Simulation summary

Q: What does DFT-PBEsol give for TlInS2 in I222, #23 (remark: doubtful: the cell and its end members may not have kept one structure)?
A: The energy of mixing ΔE_mix (reference states: TlS and InS, both in space group I4/mcm) is 1.172 meV/atom.

Task: estimate the DFT-PBEsol result for F substituting for O in rutile GeO2 in P42/mnm (under -1.6% of biaxial strain in the (001) plane, 6.25% F).
Answer: a-axis length 4.359 Å, cell parameter along the c axis 2.988 Å, average distance from the impurity site to the 3 nearest atoms 2.049 Å and change in cell volume per atom 2.503 %

Q: What does PET-OMat-S (machine-learned potential) give for Nb2C in P-3m1, #164?
A: The heat of formation is -0.50 eV/atom.
Experimentally, Nb2C (β, hexagonal) has a formation enthalpy of -195.1 kJ/mol (298 K).

Task: estimate the PET-OMat-S (machine-learned potential) result for RuNiAl2 in P4/mmm, #123.
Answer: K0 170 GPa

Q: What does r2SCAN+SOC give for Th2Cu in I4/mcm, #140?
A: The density of electronic states g(E) within roughly 0.4 eV on either side of the Fermi level is 1.067 states/eV per atom.

Q: What does PET-OMat-S (machine-learned potential) give for the (001) surface of InGaAlN3 in P21 (4.9 Å film)?
A: The surface energy per unit area is 1.86 J/m^2.

Task: estimate the PET-OMAD-S (machine-learned potential) result for the TiTaC2 (11-20) surface in R-3m, #166 (thickness t = 6.2 Å).
Answer: surface energy per unit area 3.84 J/m^2

Q: What does PET-OMat-S (machine-learned potential) give for Au3Ag2Cu7 in P-4m2, #115?
A: The K0 is 128 GPa.

Task: estimate the PET-OMat-S (machine-learned potential) result for a neutral S vacancy (next to 3 W) in a sheet of W2MoS6 (27-atom simulation cell, with respect to the elemental phases).
Answer: energy of formation 2.99 eV

Q: What does DFT-r2SCAN give for the RuNi2Si6 (0 0 1) surface in Immm, #71 (thickness t = 5.8 Å)?
A: The density of electronic states g(E) within roughly 0.2 eV on either side of the Fermi level is 0.435 states/eV per atom.

Q: What does DFT (LDA) give for the TlSe (1 0 1) surface in I4/mcm, #140 (thickness t = 5.2 Å)?
A: The electron affinity is 4.12 eV.

Task: estimate the SevenNet-0 (machine-learned potential) result for a neutral F vacancy in a sheet of CdF2 (supercell size: 36 atoms, chemical potential limit: F-rich).
Answer: energy of formation 3.83 eV